Simulation summary

the dissociation of adsorbed Al(CH3)F into adsorbed Al(CH3) and F on W(110) was studied in rev-vdW-DF2 (remark: this method missed its lab check), where its reaction barrier measured from the adsorbed reactant equals 0.44 eV.
the reaction Mo((CH3)3CNH)(NH2)* → Mo((CH3)3CNH2)(NH)* on Mo/N-terminated β-Mo2N(001) was studied in rev-vdW-DF2 (remark: this method missed its lab check; the program warned about an electronic state), where its reaction barrier measured from the adsorbed reactant equals 2.12 eV.
formation of cyclo[CCH(O)CHCH2CHCH]* and H* from cyclo[CH(O)CHCH2CHCHCH]* on the Ir(211) facet was studied in r2SCAN+rVV10//rev-vdW-DF2 (remark: the same calculation in rev-vdW-DF2 missed its lab check), where its reaction barrier measured from the adsorbed reactant equals 0.84 eV.
Within RPBE//rev-vdW-DF2, the reaction N2H4* → 2 NH2* on Rh(111) precovered with 2.0 CH2CHCH2 per nm² (1.01 nm² cell) is found to have a reaction barrier measured from the adsorbed reactant of 0.46 eV, an activation energy of the reverse reaction from the separately adsorbed products of 1.68 eV and a ΔE_TS relative to the clean surface (gas-phase reference for both) of 0.32 eV.
the reaction MoOF4* → MoF4* + O* on Mo(110) precovered with 8.0 O per nm² (1.12 nm² cell) was studied in rev-vdW-DF2 (remark: this method missed its lab check on clean surfaces' barriers; the layer rearranges into a higher form than its reference, and a lower one may exist), where its reaction barrier measured from the adsorbed reactant equals 0.04 eV, its activation energy of the reverse reaction from the separately adsorbed products equals 0.73 eV, its transition-state energy relative to the gas-phase reactant equals -2.26 eV and its ΔE_TS relative to the clean surface (gas-phase reference for both) equals 1.22 eV.
Within optB88-vdW//rev-vdW-DF2, Sc(C2H5)Br2* → ScBr2* + C2H5* on Al/Sc-terminated Al3Sc(111) (remark: the same calculation in rev-vdW-DF2 missed its lab check) is found to have a reaction barrier measured from the adsorbed reactant of 0.58 eV.
Within rev-vdW-DF2, the reaction Ru(dmbd)(CO)2* → Ru(CO)2* + dmbd* on Ru(10-15) (dmbd: 2,3-dimethylbutadiene) (remark: this method missed its lab check; a bond is so stretched that an adsorbate may be little more than its pieces) is found to have a reaction barrier measured from the adsorbed reactant of 0.45 eV.
Within optB88-vdW//rev-vdW-DF2, the Ir(CH2CHCH2)(CO)3* → Ir(CH2CHCH)(CO)3* + H* step on the Si-terminated IrSi(011) slab (axes b < a < c) (remark: the same calculation in rev-vdW-DF2 missed its lab check) is found to have a reaction barrier measured from the adsorbed reactant of 1.71 eV and a transition-state energy relative to the gas-phase reactant of -1.11 eV.
Within optB88-vdW//rev-vdW-DF2, cyclo[CH(SiCl3)CHCHCHCH]* → cyclo[CH(SiCl2)CHCHCHCH]* + Cl* on the Si-terminated (10-12) surface of NbSi2 (remark: the same calculation in rev-vdW-DF2 missed its lab check; the surface itself rearranges) is found to have a reaction barrier measured from the adsorbed reactant of 1.33 eV and a transition-state energy relative to the gas-phase reactant of -0.05 eV.
Within r2SCAN+rVV10//rev-vdW-DF2, SiF3_ads → SiF2_ads + F_ads on silicon-terminated Mo3Si(110) (remark: the same calculation in rev-vdW-DF2 missed its lab check) is found to have a reaction barrier measured from the adsorbed reactant of 0.52 eV.
SiHBr3(ads) → SiBr3(ads) + H(ads) on Si-terminated tetragonal MoSi2(112) was studied in rev-vdW-DF2 (remark: this method missed its lab check), where its reaction barrier measured from the adsorbed reactant equals 0.39 eV and its transition-state energy relative to the gas-phase reactant equals -0.12 eV.
the dissociation of adsorbed SiI2(CH3)2 into adsorbed SiI(CH3)2 and I on Cu(111) was studied in r2SCAN+rVV10//rev-vdW-DF2 (remark: the same calculation in rev-vdW-DF2 missed its lab check), where its reaction barrier measured from the adsorbed reactant equals 0.42 eV and its transition-state energy relative to the gas-phase reactant equals -0.56 eV.